According to r²SCAN, a Ga atom (bonded to 5 O; to 6 O without the defect; 2.54 Å from the defect) at an O vacancy (charge 0; the missing O was bonded to 1 In, 2 Ga and 1 Zn; nearest metals In at 1.6 Å, Zn at 2.0 Å, Ga at 2.3 Å, Ga at 2.5 Å and Ga at 2.8 Å) in amorphous InGaZnO4 (remark: not checked against measurements; a learned potential made the glass; with the core hole its sign may differ) has a ΔEB(Ga 1s, initial state) with respect to the pristine-film Ga average of 0.26 eV and a change in the atom's initial-state Ga 1s binding energy on introducing the defect of 0.08 eV. According to r²SCAN, V_O + 2 H near the a-Al2O3/a-SiO2 interface (1.2 Å into the amorphous Al2O3 from interface 1) (remark: one site in one model; a nearby site is lower; a lower state of another sort isn't counted; the same calculation in HSE06 missed its lab check) has a +2/0 CTL referenced to the VBM of amorphous Al2O3 of 2.23 eV. According to r²SCAN+rVV10, ZnEt2 adsorbed on hydroxylated monoclinic HfO2(-111), with 2.3 terminal OH and 2.3 bridging OH per nm² (coverage 0.76 per nm², intact) has a shortest adsorbate–surface C–Hf distance of 2.61 Å, a shortest adsorbate–surface H–Hf distance of 2.29 Å, a shortest adsorbate–surface Zn–O distance of 2.05 Å, a largest Δd(Zn-C) on adsorption of 0.136 Å and a largest Δd(C-H) on adsorption of 0.010 Å. According to r²SCAN with HSE06 band edges, Sb_Al in YAG (Y3Al5O12) (Ia-3d) (on the 16a site with 6 O neighbours at a mean 1.92 Å) (remark: the host's gap may be too narrow) has an ε(2+/0) − Ev of 4.13 eV and an Ec − ε(2+/0) of 2.13 eV.